Calculated properties

Calculations on Nb4Fe5Ni2Si (C2/m) with r2SCAN yield a bulk modulus K of 185 GPa.